{"compound": "tetragonal Al4GaCu3Sr2", "space_group": "P-4m2", "method": "r2SCAN", "aluminum 3p occupation number per atom": 2.5, "mean energy of the filled aluminum 3p states measured from the Fermi level [eV]": -2.46}
{"compound": "TlCrPuO6", "space_group": "P-31c", "method": "r2SCAN+U", "thallium 6s occupation number per atom": 0.8, "centroid of the occupied Tl 6s PDOS (E_VBM = 0) [eV]": -6.24, "thallium 6p occupation number per atom": 0.6, "centroid of the occupied Tl 6p PDOS (E_VBM = 0) [eV]": -4.26, "chromium 3d occupation number per atom": 4.1, "centroid of the occupied Cr 3d PDOS (E_VBM = 0) [eV]": -2.52}